We ran rVV10 on MgGe₂I₆ in C2/m, no. 12 (remark: without LO-TO splitting) and found that its ω_max(Γ) is 215 cm⁻¹.

When Mo6Cr7 in R-3m is calculated with r²SCAN (remark: without LO-TO splitting), the ω_max(Γ) is 392 cm⁻¹.

We ran GGA-PBEsol on FeCo₄Al₃ in P4/mmm, no. 123 (remark: without LO-TO splitting) and found that its ω_max(Γ) is 403 cm⁻¹.

We ran GGA-PBEsol on Ba2IrPdIn4 in Amm2 (remark: without LO-TO splitting) and found that its ω_max(Γ) is 150 cm⁻¹.